First-principles data

Crystal; System; Functional; Remark; Result
oxygen interstitial in low-density a-InGaZnO4 with a density of 5.53 g cm⁻³; charge -2, as an oxide ion, with O bonded to Ga at 1.91 Å, Zn at 2.13 Å, In at 2.21 Å, In at 2.23 Å; r2SCAN; a learned potential made the glass; "largest harmonic vibrational wavenumber with only the defect atoms free to move 573 cm⁻¹; Bader partial charge on that oxygen -1.32 e"
F on O's site in amorphous In-Ga-Zn oxide (In:Ga:Zn = 1:2:1); charge +1, as a fluoride ion, with F bonded to Zn at 2.00 Å, Zn at 2.03 Å, Zn at 2.11 Å; r2SCAN; a learned potential made the glass; "largest harmonic vibrational wavenumber with only the defect atoms free to move 363 cm⁻¹; Bader partial charge on that fluorine -0.79 e"